Calculated properties

When the Ta_Sn–V_Sn complex in cassiterite (SnO2) (charge -2, spin 1/2, about C1 symmetry, nucleus: Ta with 6 O at 1.82 to 2.15 Å, part of the defect, 5.03 Å from the atom with the most spin) is calculated with PBEsol on HSE06 geometries (remark: transition-metal guests' couplings missed their lab check; the isotropic part lacks core polarization), the dipolar hyperfine coupling constant of ¹⁸¹Ta (T in A∥ = a_iso + 2T) is 0.07 MHz. When the N_O–Ta_Hf complex in polar orthorhombic HfO2 [Pca21, orthorhombic] (charge +1, spin 1/2, on the O site with 3 Hf at a mean 2.10 Å, about C1 symmetry, nucleus: Ta with 1 N at 2.00 Å and 6 O at 2.02 to 2.15 Å, part of the defect, 2.0 Å from the atom with the most spin) is calculated with DFT-HSE06 (remark: transition-metal guests' couplings missed their lab check; the electron may be partly the host's own; the isotropic part lacks core polarization; in a test radical the isotropic part was over 25% off the all-electron value), the dipolar hyperfine coupling constant of ¹⁸¹Ta (T in A∥ = a_iso + 2T) is 2.36 MHz.